Relaxed structures from a DFT study of these cases:
- Zn on In's site with added H near the interface of amorphous HfO2 on amorphous In2O3
- Zn on In's site near the interface of amorphous HfO2 on amorphous In2O3

They can include metastable forms and reference structures, such as a clean host or a free molecule. Learned potentials proposed many of the starting structures, and made any amorphous part.

A periodic cell (HHf40In51O158Zn, charge +3, net moment 1 μB), relaxed in r2SCAN:
251
Lattice="11 0 0 0 11 0 0 0 26.2338" pbc="T T T"
O 10.885 9.478 0.035
Hf 7.714 8.146 0.22
Hf 5.555 5.491 0.32
O 9.522 7.167 0.314
O 5.85 9.486 0.262
O 10.968 4.541 0.465
In 1.83 5.616 0.528
In 9.792 0.198 0.611
O 1.085 0.784 0.561
O 3.864 6.454 0.575
O 7.729 0.871 0.722
O 2.708 3.642 0.988
O 2.72 9.566 1.211
In 0.756 2.799 1.273
In 5.756 0.351 1.39
In 4.382 8.305 1.425
O 3.796 1.243 1.589
O 6.466 7.229 1.661
O 8.641 9.364 1.689
O 9.906 1.945 1.861
In 10.653 8.382 1.923
In 7.948 2.88 2.022
O 5.572 4.612 2.096
O 1.47 7.219 2.111
In 2.144 0.16 2.475
O 6.124 2.027 2.632
In 4.199 3.055 2.693
O 1.095 5.076 2.871
O 8.273 4.765 2.954
O 0.212 10.214 3.087
O 1.395 2.044 3.222
O 5.614 10.177 3.237
In 6.526 5.934 3.425
O 4.259 7.545 3.426
In 7.462 9.176 3.36
In 10.138 5.389 3.571
O 10.042 7.504 3.762
In 10.312 1.448 3.884
In 2.461 6.482 3.881
O 8.282 2.042 4.087
O 3.516 4.508 4.176
O 7.171 7.556 4.522
O 2.675 10.591 4.515
In 6.364 0.975 4.556
O 4.362 1.997 4.64
O 10.485 3.49 4.631
In 1.598 3.647 4.646
In 4.247 9.09 4.88
O 7.902 10.456 4.931
In 0.799 9.621 5.063
O 2.253 8.082 5.336
O 6.437 4.993 5.374
In 8.326 3.597 5.514
O 1.331 5.598 5.605
O 10.711 0.509 5.681
O 9.255 5.507 5.654
In 8.976 7.542 5.67
In 4.821 3.709 5.813
In 3.211 0.885 6.143
O 6.712 2.395 6.213
O 5.098 10.693 6.191
O 1.837 2.583 6.433
O 10.379 8.919 6.497
O 4.628 7.92 6.671
In 8.991 10.581 6.662
In 10.778 4.991 7.016
In 6.061 6.36 7.033
In 2.658 6.739 7.036
O 4.224 5.207 7.245
O 7.568 7.908 7.185
O 4.227 2.339 7.443
O 9.646 3.149 7.39
In 0.333 1.599 7.515
O 1.885 10.879 7.603
In 6.023 1.364 7.859
In 5.707 9.366 7.911
O 7.422 10.778 8.083
O 1.576 5.043 8.165
O 10.106 6.537 8.291
O 10.148 0.12 8.388
In 2.942 3.581 8.493
O 7.29 5.222 8.543
In 0.38 9.246 8.578
O 1.794 7.699 8.682
O 4.708 0.018 9.052
In 8.253 7.225 9.081
O 5.972 7.816 9.246
O 1.488 2.151 9.346
In 8.669 3.522 9.314
In 2.641 0.322 9.606
O 6.625 2.468 9.553
In 0.66 6.054 9.732
O 9.562 8.895 9.706
O 10.405 4.373 9.988
In 8.71 10.882 9.991
In 6.01 4.586 10.076
O 4.055 4.057 10.153
H 3.156 7.416 10.151
O 1.326 9.964 10.46
O 9.332 1.85 10.632
In 5.48 1.088 10.843
O 6.771 10.389 10.856
In 0.343 2.863 11.064
O 3.357 7.359 11.107
Zn 5.812 7.899 11.14
O 7.908 7.289 11.166
O 7.755 4.274 11.295
O 3.518 1.111 11.377
O 1.622 4.708 11.494
O 0.4 7.135 11.473
O 5.609 5.933 11.656
In 9.634 8.264 11.811
In 3.622 5.223 11.911
In 1.873 8.624 11.945
O 9.023 10.278 12.1
In 8.308 2.635 12.435
O 6.76 1.162 12.461
O 0.912 1.567 12.739
In 7.548 5.876 12.705
O 10.215 3.658 12.871
In 0.169 5.486 12.92
O 5.821 8.652 12.947
In 2.975 2.172 13.11
O 4.494 3.539 13.077
O 0.168 9.015 13.332
In 7.172 10.216 13.253
O 9.408 6.753 13.399
In 10.486 10.981 13.362
O 3.092 8.907 13.608
O 9.251 1.562 14.028
O 3.825 5.899 14.011
O 7.216 3.535 14.193
O 1.583 3.903 14.189
O 6.401 6.152 14.45
Hf 4.659 7.776 14.4
O 3.693 0.909 14.589
Hf 0.109 2.639 14.617
O 0.7 6.4 14.741
O 8.644 9.224 14.693
Hf 5.33 4.234 14.795
In 2.27 10.354 14.848
O 6.91 0.342 15.138
O 0.552 0.529 15.149
Hf 10.285 7.899 15.096
Hf 2.365 5.487 15.507
Hf 7.938 2.209 15.625
O 9.678 3.622 15.674
O 5.946 8.389 15.749
O 1.024 8.829 15.817
O 3.566 3.833 15.903
O 3.277 7.23 16.129
O 5.889 2.59 16.246
O 9.081 6.459 16.162
Hf 4.897 0.599 16.256
Hf 7.049 6.87 16.416
O 3.66 9.895 16.372
Hf 8.102 10.104 16.495
O 9.204 0.809 16.589
O 0.925 2.485 16.594
O 5.697 5.328 16.66
O 10.011 9.086 16.886
Hf 9.353 4.745 17.301
Hf 0.135 0.845 17.45
O 1.788 5.082 17.389
Hf 2.403 8.55 17.403
O 8.032 3.216 17.492
O 6.31 10.769 17.489
O 7.662 8.406 17.621
O 3.657 1.232 17.677
Hf 2.589 3.139 17.676
Hf 6.248 4.005 18.013
O 1.356 10.331 18.018
O 0.77 7.464 18.148
O 7.62 5.648 18.234
O 4.407 3.509 18.558
O 10.619 4.489 18.771
O 8.598 10.289 18.809
O 10.075 1.598 19.041
O 1.5 1.689 18.96
Hf 10.186 8.631 18.97
Hf 6.627 9.665 19.121
O 3.205 9.039 19.221
Hf 2.939 0.157 19.401
Hf 1.252 5.838 19.366
O 5.856 7.853 19.403
O 3.191 6.283 19.604
O 2.145 3.903 19.652
O 9.056 7.287 19.863
O 4.997 10.714 19.899
Hf 0.238 2.965 20.142
O 6.164 4.474 20.093
Hf 7.166 6.415 20.227
Hf 8.97 0.583 20.437
O 10.557 9.986 20.387
Hf 4.115 3.683 20.537
O 7.232 1.794 20.593
O 0.476 7.522 20.615
Hf 4.059 7.683 20.558
O 3.697 1.706 20.769
O 7.233 10.234 21.043
O 0.308 4.957 21.178
O 1.995 10.743 21.23
O 9.603 2.496 21.348
O 8.474 5.15 21.271
Hf 5.65 0.776 21.523
O 5.513 6.652 21.536
Hf 7.487 3.492 21.818
Hf 0.898 9.131 21.824
Hf 9.915 6.564 21.857
O 1.117 2.492 21.99
O 3.224 4.729 22.001
O 7.844 7.582 22.01
O 5.4 2.854 22.146
O 2.802 8.057 22.089
O 9.304 0.151 22.402
O 10.038 8.542 22.691
O 4.284 10.935 22.736
Hf 2.499 1.073 22.828
Hf 8.066 9.565 22.9
Hf 1.338 4.46 23.013
O 6.499 4.777 23.201
O 0.673 6.478 23.202
Hf 10.257 1.789 23.283
Hf 6.527 6.793 23.402
O 6.804 0.31 23.516
O 8.24 2.787 23.512
Hf 4.482 4.382 23.615
O 6.178 8.823 23.639
O 0.826 0.564 23.768
O 3.037 2.81 23.825
O 9.234 6.276 23.919
O 1.191 9.012 23.893
O 10.797 3.655 24.026
O 4.6 6.413 24.019
Hf 2.657 7.296 24.055
O 2.507 5.214 24.527
Hf 5.05 10.301 24.53
Hf 10.485 7.859 24.724
O 8.593 9.019 24.826
O 3.145 0.4 24.885
O 9.393 1.138 25.026
O 3.559 8.891 24.976
Hf 7.452 1.766 25.083
In 9.408 4.714 25.323
O 6.912 6.549 25.448
O 4.993 3.879 25.52
O 5.501 1.127 25.571
Hf 1.817 10.057 25.609
O 1.284 7.323 25.651
In 3.591 2.222 25.868
O 7.848 3.584 26.178

A periodic cell (HHf40In51O158Zn, charge +3, net moment 1 μB), relaxed in r2SCAN:
251
Lattice="11 0 0 0 11 0 0 0 26.2338" pbc="T T T"
O 10.885 9.483 0.032
Hf 7.715 8.17 0.189
Hf 5.569 5.471 0.301
O 9.52 7.166 0.288
O 5.858 9.487 0.251
O 10.979 4.552 0.456
In 1.841 5.621 0.485
In 9.79 0.205 0.588
O 1.091 0.781 0.565
O 3.887 6.444 0.585
O 7.727 0.89 0.716
O 2.711 3.644 0.986
O 2.727 9.549 1.214
In 0.76 2.807 1.273
In 5.758 0.35 1.379
In 4.4 8.304 1.413
O 3.795 1.235 1.581
O 6.515 7.26 1.695
O 8.641 9.373 1.669
O 9.917 1.944 1.849
In 10.637 8.37 1.905
In 7.956 2.856 2.021
O 5.591 4.595 2.078
O 1.436 7.172 2.105
In 2.147 0.144 2.472
O 6.127 2.015 2.641
In 4.204 3.039 2.68
O 1.083 5.036 2.887
O 8.28 4.703 3.053
O 0.213 10.185 3.09
O 1.394 2.025 3.222
O 5.606 10.141 3.201
In 7.435 9.097 3.312
In 6.526 5.907 3.409
O 4.264 7.507 3.406
In 10.153 5.383 3.62
O 9.953 7.487 3.725
In 10.328 1.403 3.865
In 2.471 6.442 3.853
O 8.301 1.961 4.074
O 3.518 4.482 4.164
In 6.377 0.916 4.536
O 2.668 10.555 4.506
O 4.353 1.955 4.616
O 10.474 3.458 4.642
In 1.595 3.621 4.645
O 7.089 7.53 4.561
In 4.245 9.048 4.856
O 7.899 10.358 4.907
In 0.799 9.577 5.063
O 6.452 4.931 5.336
O 2.264 8.04 5.302
In 8.346 3.573 5.46
O 1.313 5.565 5.606
In 8.913 7.544 5.645
O 10.733 0.476 5.675
O 9.285 5.516 5.732
In 4.826 3.656 5.786
In 3.216 0.854 6.122
O 5.099 10.64 6.132
O 6.721 2.364 6.167
O 1.845 2.572 6.435
O 10.349 8.863 6.487
In 9.007 10.573 6.625
O 4.641 7.867 6.681
In 6.079 6.282 6.955
In 2.677 6.7 7.009
In 10.817 4.927 7.065
O 4.236 5.163 7.206
O 7.542 7.834 7.237
O 4.242 2.302 7.418
O 9.637 3.12 7.379
In 0.348 1.592 7.515
O 1.903 10.873 7.585
In 6.055 1.353 7.832
In 5.723 9.348 7.833
O 7.451 10.771 8.021
O 1.627 5.023 8.172
O 10.172 0.11 8.367
In 2.972 3.536 8.494
O 1.636 7.658 8.519
O 7.199 5.253 8.572
O 10.047 6.291 8.556
In 0.393 9.285 8.588
O 4.75 0.009 8.993
In 8.131 7.243 9.193
In 8.649 3.538 9.296
O 1.494 2.13 9.357
O 6.662 2.44 9.523
O 6.049 8.12 9.461
In 2.685 0.288 9.582
O 9.569 8.868 9.67
O 10.435 4.44 9.829
In 0.926 6.07 9.827
In 8.794 10.891 9.986
In 5.986 4.506 10.126
O 4.028 3.996 10.19
H 6.558 9.457 10.253
O 1.389 9.914 10.427
O 9.373 1.897 10.589
O 6.864 10.276 10.738
In 5.585 0.988 10.81
In 0.341 2.87 11.074
O 3.322 7.217 11.246
O 8.001 7.253 11.233
Zn 5.252 7.741 11.181
O 3.614 0.973 11.336
O 7.787 4.277 11.255
O 1.578 4.674 11.471
O 0.407 7.12 11.511
O 5.627 5.852 11.693
In 9.677 8.284 11.818
In 1.939 8.581 11.943
In 3.581 5.223 11.959
O 9.046 10.319 12.073
In 8.276 2.64 12.425
O 6.721 1.241 12.486
In 7.555 5.893 12.724
O 0.996 1.664 12.781
O 10.193 3.683 12.8
O 5.767 8.685 12.913
In 3.062 2.063 13.001
In 0.164 5.511 12.983
O 4.426 3.557 13.102
In 7.114 10.268 13.158
O 0.192 9.017 13.334
O 9.42 6.778 13.465
O 3.103 8.951 13.645
In 10.275 10.854 13.642
O 9.25 1.627 14.029
O 3.875 5.916 14.085
O 7.206 3.615 14.194
O 1.464 4.102 14.238
Hf 4.673 7.831 14.422
O 6.415 6.209 14.474
O 3.705 0.918 14.588
Hf 0.134 2.675 14.577
O 8.736 9.401 14.636
Hf 5.305 4.285 14.797
O 0.74 6.518 14.775
In 2.257 10.39 14.841
O 6.892 0.382 15.135
Hf 10.303 7.913 15.112
O 0.543 0.565 15.177
Hf 2.375 5.547 15.538
Hf 7.921 2.258 15.606
O 9.677 3.656 15.652
O 6.03 8.475 15.715
O 1.005 8.902 15.835
O 3.534 3.858 15.907
O 5.875 2.633 16.245
O 9.066 6.497 16.181
O 3.301 7.293 16.164
Hf 4.894 0.636 16.253
Hf 7.04 6.895 16.429
O 3.654 9.941 16.389
Hf 8.062 10.142 16.485
O 9.181 0.835 16.577
O 0.92 2.524 16.578
O 5.674 5.363 16.669
O 9.975 9.118 16.887
Hf 9.353 4.763 17.284
Hf 0.119 0.889 17.441
O 1.787 5.126 17.412
Hf 2.389 8.601 17.403
O 8.026 3.246 17.479
O 6.294 10.805 17.498
O 7.66 8.437 17.636
O 3.647 1.274 17.68
Hf 2.576 3.173 17.669
Hf 6.237 4.03 18.007
O 1.336 10.38 18.026
O 0.753 7.503 18.148
O 7.61 5.669 18.235
O 4.393 3.55 18.556
O 10.609 4.52 18.769
O 8.577 10.331 18.808
O 10.054 1.637 19.036
O 1.48 1.729 18.956
Hf 10.16 8.662 18.958
Hf 6.615 9.695 19.122
O 3.182 9.072 19.231
Hf 2.923 0.196 19.388
Hf 1.242 5.873 19.364
O 5.844 7.879 19.396
O 3.184 6.301 19.62
O 2.13 3.933 19.661
O 9.051 7.306 19.862
O 4.979 10.743 19.896
Hf 0.223 2.999 20.136
O 6.154 4.499 20.094
Hf 7.157 6.439 20.215
Hf 8.957 0.615 20.429
O 10.538 10.012 20.381
Hf 4.095 3.72 20.529
O 7.216 1.822 20.588
O 0.469 7.547 20.62
Hf 4.051 7.714 20.551
O 3.684 1.74 20.764
O 7.215 10.263 21.046
O 0.291 4.987 21.183
O 1.98 10.778 21.224
O 9.585 2.53 21.346
O 8.457 5.181 21.273
Hf 5.63 0.808 21.511
O 5.507 6.679 21.534
Hf 7.474 3.519 21.811
Hf 9.902 6.592 21.848
Hf 0.886 9.163 21.811
O 1.101 2.522 21.991
O 3.208 4.756 22.008
O 7.836 7.615 22.001
O 5.384 2.884 22.144
O 2.796 8.086 22.085
O 9.292 0.181 22.396
O 10.033 8.57 22.686
O 4.276 10.959 22.731
Hf 2.48 1.093 22.823
Hf 8.061 9.591 22.891
Hf 1.321 4.483 23.009
O 6.492 4.795 23.207
O 0.659 6.502 23.215
Hf 10.244 1.82 23.274
Hf 6.524 6.809 23.388
O 6.798 0.332 23.523
O 8.222 2.811 23.51
Hf 4.473 4.396 23.605
O 6.184 8.839 23.649
O 0.808 0.594 23.76
O 3.027 2.825 23.826
O 9.214 6.304 23.91
O 1.192 9.039 23.882
O 10.779 3.686 24.025
O 4.595 6.426 24.014
Hf 2.66 7.317 24.036
O 2.497 5.234 24.53
Hf 5.046 10.32 24.517
Hf 10.49 7.877 24.706
O 8.608 9.054 24.82
O 3.132 0.402 24.879
O 9.382 1.169 25.023
O 3.567 8.898 24.972
Hf 7.442 1.789 25.075
In 9.403 4.75 25.33
O 6.9 6.569 25.448
O 4.988 3.876 25.509
O 5.492 1.137 25.572
O 1.301 7.363 25.649
Hf 1.823 10.046 25.616
In 3.578 2.221 25.859
O 7.836 3.619 26.192

A periodic cell (HHf40In51O158Zn, charge +4), relaxed in r2SCAN:
251
Lattice="11 0 0 0 11 0 0 0 26.2338" pbc="T T T"
O 10.873 9.444 0.029
Hf 7.709 8.109 0.219
Hf 5.592 5.441 0.329
In 1.877 5.507 0.348
O 9.521 7.144 0.33
O 5.847 9.469 0.265
O 10.972 4.495 0.464
In 9.755 0.153 0.615
O 1.07 0.736 0.553
O 3.874 6.379 0.568
O 7.713 0.856 0.718
O 2.674 3.596 0.993
In 0.721 2.72 1.213
O 2.684 9.507 1.218
In 4.365 8.264 1.328
In 5.765 0.325 1.406
O 3.805 1.22 1.597
O 6.442 7.186 1.625
O 8.636 9.362 1.678
O 9.869 1.905 1.874
In 10.652 8.363 1.904
In 7.928 2.909 2.033
O 5.574 4.581 2.119
O 1.364 6.883 2.145
In 2.144 0.143 2.462
O 6.144 1.996 2.66
In 4.215 3.03 2.689
O 1.002 5.524 2.749
O 8.216 4.843 2.855
O 0.268 10.143 3.053
O 1.402 2.061 3.189
O 5.659 10.21 3.29
In 6.48 5.977 3.436
O 4.292 7.577 3.377
In 7.518 9.231 3.389
In 10.021 5.461 3.557
O 10.021 7.561 3.758
In 10.302 1.557 3.904
In 2.588 6.516 3.967
O 3.494 4.53 4.11
O 8.291 2.193 4.152
O 10.588 3.627 4.466
O 7.197 7.591 4.508
O 2.716 10.641 4.51
In 6.388 1.023 4.609
O 4.378 2.061 4.671
In 1.655 3.634 4.659
In 4.295 9.15 4.832
O 7.955 10.542 4.946
In 0.828 9.683 5.051
O 2.273 8.132 5.324
O 6.437 5.045 5.411
In 8.265 3.673 5.629
O 9.257 5.545 5.647
O 1.394 5.614 5.568
O 10.726 0.569 5.653
In 8.998 7.59 5.68
In 4.839 3.737 5.861
In 3.266 0.908 6.168
O 5.152 10.732 6.198
O 6.699 2.407 6.289
O 1.889 2.606 6.418
O 10.425 8.974 6.483
O 4.649 7.952 6.581
In 9.001 10.603 6.698
In 10.826 5.062 6.981
In 2.703 6.791 7.038
In 6.058 6.425 7.136
O 4.223 5.236 7.232
O 7.631 8.063 7.171
O 9.701 3.225 7.337
In 0.371 1.676 7.486
O 4.233 2.356 7.521
O 1.931 10.928 7.584
In 5.755 9.402 7.849
In 6.056 1.467 8.032
O 1.599 5.089 8.142
O 10.217 0.186 8.333
O 10.157 6.602 8.25
O 7.469 10.843 8.252
In 0.436 9.275 8.528
In 2.987 3.662 8.555
O 7.342 5.305 8.561
O 1.848 7.735 8.676
O 5.923 7.715 9.04
O 4.763 0.001 9.094
In 8.301 7.283 9.055
O 1.492 2.24 9.328
In 8.705 3.609 9.3
O 6.792 2.645 9.535
In 2.641 0.431 9.577
In 0.688 6.081 9.726
O 9.617 8.961 9.653
O 10.427 4.43 10.001
H 3.091 7.529 10.036
In 8.893 10.998 9.966
O 4.068 4.292 10.163
In 6.064 4.623 10.159
O 1.331 10.046 10.376
O 9.41 1.935 10.628
Zn 5.632 7.93 10.947
O 3.379 7.497 10.977
In 5.386 0.576 11.059
In 0.359 2.908 11.101
O 7.918 7.388 11.114
O 3.486 1.251 11.342
O 7.784 4.417 11.387
O 0.426 7.182 11.448
O 1.627 4.766 11.525
O 5.965 9.678 11.604
O 5.606 6.104 11.673
In 9.658 8.31 11.773
In 3.614 5.41 11.94
In 1.878 8.716 11.858
O 8.972 10.315 11.972
O 6.863 1.189 12.269
In 8.283 2.699 12.423
In 7.512 6.065 12.713
O 0.915 1.577 12.776
O 10.226 3.699 12.898
In 0.137 5.551 12.923
In 2.974 2.308 13.097
O 4.441 3.763 13.155
In 7.196 10.311 13.217
O 0.228 9.071 13.259
O 9.418 6.871 13.408
O 3.168 9.152 13.43
In 10.341 10.922 13.464
O 3.533 6.292 13.934
O 6.139 8.509 13.909
O 9.241 1.579 14.013
O 7.196 3.343 14.231
O 1.624 3.884 14.194
O 6.485 5.924 14.535
O 3.684 0.99 14.568
Hf 0.114 2.636 14.588
O 8.879 9.447 14.606
Hf 4.251 8.041 14.691
O 0.641 6.324 14.822
In 2.22 10.467 14.774
Hf 5.441 4.127 14.865
O 6.91 0.304 15.114
Hf 10.41 7.973 15.136
O 0.49 0.54 15.185
O 6.327 8.447 15.388
Hf 2.365 5.434 15.491
Hf 7.972 2.118 15.666
O 9.669 3.551 15.693
O 1.207 8.823 15.68
O 3.587 3.829 15.918
O 3.827 9.682 16.056
Hf 4.924 0.6 16.205
O 9.082 6.386 16.182
O 5.9 2.508 16.301
O 3.38 7.106 16.334
Hf 7.11 6.69 16.409
Hf 8.093 9.995 16.479
O 9.194 0.711 16.622
O 0.935 2.481 16.59
O 5.711 5.217 16.732
O 9.854 8.92 16.926
Hf 9.375 4.674 17.312
Hf 0.134 0.833 17.427
O 1.773 5.032 17.386
Hf 2.305 8.523 17.364
O 8.054 3.145 17.53
O 7.259 8.352 17.502
O 6.292 10.787 17.47
O 3.584 1.076 17.587
Hf 2.595 3.108 17.662
O 1.325 10.296 17.99
Hf 6.273 3.901 18.079
O 0.777 7.418 18.107
O 7.641 5.575 18.255
O 4.428 3.325 18.579
O 10.628 4.435 18.789
O 8.54 10.152 18.803
O 10.062 1.538 19.038
O 1.499 1.654 18.955
Hf 10.182 8.6 18.963
Hf 6.552 9.649 19.097
O 3.211 9.02 19.164
Hf 2.92 0.122 19.405
Hf 1.258 5.786 19.351
O 5.833 7.845 19.497
O 2.147 3.862 19.644
O 3.188 6.221 19.619
O 9.018 7.274 19.826
O 4.966 10.726 19.89
Hf 0.227 2.909 20.136
O 6.135 4.445 20.111
Hf 7.143 6.391 20.232
Hf 8.945 0.524 20.422
O 10.536 9.97 20.382
Hf 4.098 3.638 20.54
Hf 4.035 7.647 20.547
O 7.215 1.772 20.58
O 0.457 7.492 20.586
O 3.66 1.67 20.806
O 7.197 10.21 21.041
O 0.299 4.92 21.173
O 1.977 10.7 21.226
O 9.589 2.447 21.341
O 8.463 5.12 21.268
Hf 5.638 0.75 21.526
O 5.471 6.593 21.55
Hf 7.482 3.46 21.822
Hf 9.903 6.53 21.847
Hf 0.872 9.101 21.814
O 1.103 2.455 21.988
O 3.207 4.683 22.007
O 7.826 7.539 22.008
O 2.781 8.044 22.077
O 5.392 2.821 22.152
O 9.277 0.116 22.394
O 10.02 8.505 22.682
O 4.275 10.895 22.736
Hf 2.493 1.036 22.822
Hf 8.044 9.528 22.892
Hf 1.32 4.42 22.981
O 6.495 4.741 23.216
O 0.675 6.453 23.183
Hf 10.247 1.746 23.275
Hf 6.488 6.764 23.39
O 6.794 0.283 23.527
O 8.241 2.764 23.519
Hf 4.478 4.343 23.611
O 6.165 8.795 23.64
O 0.814 0.525 23.759
O 3.034 2.766 23.83
O 9.257 6.235 23.921
O 1.179 8.979 23.886
O 10.8 3.612 24.028
O 4.572 6.38 24.011
Hf 2.648 7.278 24.021
O 2.494 5.178 24.501
Hf 5.045 10.28 24.53
Hf 10.476 7.824 24.715
O 8.585 8.979 24.819
O 3.136 0.357 24.89
O 9.386 1.115 25.034
O 3.556 8.846 24.989
Hf 7.441 1.737 25.082
In 9.399 4.662 25.308
O 6.912 6.522 25.429
O 4.97 3.849 25.527
O 5.491 1.101 25.577
Hf 1.806 10.013 25.605
O 1.287 7.299 25.653
In 3.59 2.181 25.865
O 7.816 3.576 26.181

A periodic cell (HHf40In51O158Zn, charge +4), relaxed in r2SCAN:
251
Lattice="11 0 0 0 11 0 0 0 26.2338" pbc="T T T"
O 7.792 3.789 0.032
O 10.896 9.53 0.033
O 9.552 7.157 0.246
Hf 7.73 8.172 0.21
Hf 5.797 5.41 0.335
O 5.865 9.46 0.313
O 0.057 4.608 0.431
In 1.906 5.697 0.477
O 4.053 6.368 0.466
In 9.829 0.284 0.637
O 1.068 0.852 0.619
O 7.73 0.962 0.756
O 2.757 3.706 1.015
O 2.803 9.692 1.162
In 4.273 8.245 1.294
In 5.743 0.349 1.43
In 0.79 2.943 1.444
O 3.794 1.288 1.619
O 6.687 7.074 1.619
O 8.696 9.376 1.655
O 9.928 2.034 1.921
In 10.77 8.322 1.886
O 1.578 7.223 2.015
In 7.942 2.878 2.087
O 5.65 4.555 2.126
In 2.147 0.172 2.497
O 6.126 2.007 2.696
In 4.222 3.064 2.72
O 1.026 4.754 2.968
O 0.239 10.158 3.079
O 8.269 4.675 3.247
O 1.38 1.967 3.337
O 4.355 7.453 3.31
In 7.525 9.168 3.31
O 5.664 10.169 3.268
In 6.437 5.973 3.447
In 10.197 5.371 3.697
In 2.431 6.396 3.705
O 10.026 7.478 3.744
In 10.324 1.435 3.94
O 8.295 1.931 4.11
O 3.531 4.514 4.193
O 7.102 7.601 4.531
O 2.707 10.524 4.52
In 6.382 0.917 4.577
O 4.342 1.972 4.658
In 1.606 3.601 4.698
In 4.295 9.021 4.772
O 10.441 3.443 4.884
In 0.818 9.521 5.018
O 7.934 10.352 4.961
O 2.304 7.99 5.178
In 8.276 3.655 5.375
O 6.396 4.996 5.371
O 1.289 5.568 5.622
In 8.899 7.576 5.625
O 10.771 0.442 5.705
In 4.812 3.67 5.818
O 9.245 5.56 5.834
In 3.226 0.835 6.129
O 6.727 2.425 6.187
O 5.135 10.662 6.155
O 1.878 2.579 6.504
O 10.38 8.837 6.497
O 4.644 7.875 6.623
In 9.043 10.563 6.653
In 2.676 6.693 6.887
In 10.817 4.887 7.042
In 6.046 6.295 7.007
O 4.193 5.166 7.254
O 7.535 7.836 7.255
In 0.345 1.588 7.525
O 4.26 2.295 7.451
O 9.725 3.115 7.576
O 1.915 10.874 7.603
In 6.071 1.346 7.817
In 5.712 9.342 7.815
O 7.47 10.772 8.056
O 1.549 4.963 8.243
O 10.189 0.093 8.397
O 1.672 7.663 8.411
In 2.953 3.515 8.485
In 0.404 9.272 8.539
O 7.165 5.261 8.611
O 10.018 6.05 8.779
O 4.75 0 8.998
In 8.095 7.232 9.202
In 8.627 3.553 9.331
O 1.469 2.112 9.393
O 5.957 8.088 9.448
O 6.657 2.428 9.534
In 2.689 0.274 9.574
O 9.566 8.827 9.621
O 10.091 5.032 9.886
In 1.323 6.168 9.88
In 8.767 10.867 9.958
In 5.932 4.476 10.118
O 3.976 3.989 10.215
H 6.499 9.397 10.236
O 1.39 9.88 10.385
O 9.403 1.929 10.583
O 6.814 10.208 10.736
In 5.561 0.97 10.785
In 0.383 2.723 11.123
O 3.172 7.084 11.094
O 7.907 7.367 11.242
Zn 5.201 7.717 11.208
O 3.593 0.977 11.344
O 7.73 4.242 11.29
O 1.55 4.582 11.43
O 0.415 7.097 11.46
O 5.591 5.851 11.677
In 9.696 8.265 11.741
In 1.905 8.57 11.902
In 3.582 5.199 12.024
O 9.021 10.297 12.028
In 8.25 2.585 12.424
O 6.707 1.173 12.455
In 7.546 5.912 12.641
O 0.995 1.543 12.81
O 10.201 3.612 12.757
In 0.15 5.452 12.878
In 3.041 2.07 13.009
O 5.662 8.604 13.019
In 7.057 10.162 13.035
O 4.414 3.561 13.125
O 0.168 8.995 13.276
O 9.447 6.743 13.369
O 3.04 8.972 13.556
In 10.184 10.781 13.669
O 9.223 1.574 14.021
O 3.934 6.013 14.139
O 7.169 3.434 14.194
O 1.515 3.994 14.178
O 6.602 5.971 14.485
O 3.586 0.912 14.613
Hf 0.137 2.61 14.566
O 8.745 9.336 14.612
O 0.782 6.433 14.658
Hf 4.482 8.028 14.67
Hf 5.343 4.215 14.811
In 2.113 10.365 14.75
Hf 10.341 7.794 15.027
O 6.801 0.292 15.084
O 0.447 0.543 15.2
Hf 2.385 5.463 15.496
Hf 7.905 2.187 15.608
O 9.668 3.51 15.673
O 6.161 8.37 15.807
O 0.89 8.905 15.789
O 3.553 3.804 15.903
O 9.148 6.291 16.053
O 3.732 9.716 16.061
Hf 4.84 0.593 16.188
O 3.209 7.208 16.247
O 5.852 2.531 16.25
Hf 7.112 6.696 16.289
Hf 7.912 10.093 16.371
O 9.113 0.688 16.571
O 0.952 2.486 16.563
O 5.671 5.282 16.671
O 9.546 8.686 17.011
Hf 9.377 4.675 17.287
Hf 2.21 8.591 17.304
O 1.778 5.061 17.374
O 8.168 8.274 17.37
Hf 0.036 0.908 17.462
O 8.005 3.178 17.478
O 6.213 10.68 17.483
O 3.557 1.071 17.635
Hf 2.576 3.141 17.659
Hf 6.246 3.979 18.038
O 0.725 7.442 18.101
O 0.88 10.213 18.082
O 7.66 5.633 18.187
O 4.428 3.365 18.554
O 10.638 4.493 18.766
O 8.554 10.269 18.857
O 1.477 1.693 18.966
O 10.015 1.677 19.042
Hf 10.289 8.748 19.08
O 3.135 9.199 19.058
O 6.006 7.95 19.159
Hf 6.583 9.813 19.231
Hf 1.27 5.866 19.341
Hf 2.937 0.243 19.492
O 2.171 3.934 19.63
O 3.179 6.413 19.553
O 9.069 7.379 19.861
O 6.127 4.552 20.067
O 4.952 10.668 20.072
Hf 0.234 3.013 20.16
Hf 7.203 6.494 20.175
Hf 4.053 7.864 20.424
Hf 8.957 0.65 20.49
Hf 4.13 3.705 20.53
O 10.511 10.11 20.518
O 7.2 1.869 20.593
O 0.485 7.644 20.568
O 3.714 1.739 20.793
O 0.318 5.028 21.145
O 7.238 10.349 21.124
O 8.482 5.22 21.223
O 1.972 10.834 21.27
O 9.592 2.565 21.367
O 5.534 6.894 21.373
Hf 5.675 0.851 21.661
Hf 7.483 3.581 21.82
Hf 9.917 6.64 21.849
Hf 0.911 9.208 21.852
O 1.119 2.571 21.997
O 3.226 4.766 21.956
O 7.866 7.657 22.013
O 2.84 8.188 21.981
O 5.396 2.919 22.172
O 9.266 0.269 22.474
O 10.052 8.619 22.701
O 4.255 0.013 22.797
Hf 2.47 1.155 22.89
Hf 8.105 9.637 22.944
Hf 1.345 4.54 22.994
O 6.452 4.925 23.076
O 0.762 6.605 23.098
Hf 10.23 1.907 23.338
Hf 6.447 6.929 23.33
O 8.188 2.913 23.546
O 6.773 0.45 23.554
Hf 4.462 4.472 23.602
O 6.201 8.953 23.642
O 0.79 0.69 23.831
O 3.025 2.896 23.838
O 4.538 6.535 23.816
O 9.348 6.339 23.889
O 1.234 9.136 23.873
O 10.78 3.788 23.997
Hf 2.657 7.393 23.974
O 2.533 5.302 24.491
Hf 5.037 10.37 24.576
Hf 10.515 7.944 24.712
O 8.631 9.101 24.842
O 3.129 0.492 24.913
O 3.575 8.947 24.982
O 9.359 1.297 25.087
Hf 7.413 1.897 25.136
O 6.91 6.633 25.333
O 5.086 3.887 25.448
In 9.454 4.865 25.394
O 5.496 1.155 25.643
O 1.319 7.399 25.588
Hf 1.812 10.146 25.644
In 3.596 2.299 25.898
